Simulation summary

With HLE17, we obtain for Mg2BiSbO6 (R-3) an onset of the high-absorption region (α ≥ 10/μm) of 3.425 eV, an optical reflectivity at a wavelength of 589 nm of 12.94 %, a refractive index at 589 nm of 2.123, a k (589 nm) of 0.000, a refractive index at 193 nm of 1.877 and a k (193 nm) of 1.030.
With rev-vdW-DF2, we obtain for ordered MoSSe0.5Te0.5 (P3m1) (-3% equibiaxial strain in (0001), other strain components zero) (remark: without LO-TO splitting) an ω_max(Γ) of 434 cm^-1.
With r2SCAN+D3(BJ)-ATM, we obtain for dibarium trisilicate (Ba2Si3O8) (P21) ((001)-plane biaxial strain: -1.5%) a m_e* of 0.47 mₑ.
With PET-OMAD-S (machine-learned potential), we obtain for ordered SnHgSe0.5Te1.5 (I4/mmm) an elastic stiffness coefficient c44 of 10.68 GPa, a Poisson's ratio from the Hill-averaged bulk and shear moduli of 0.343, a v_L (polycrystal) of 2.966 km s⁻¹, a S-wave velocity of the polycrystalline material of 1.449 km s⁻¹ and a θ_D^el of 160.1 K.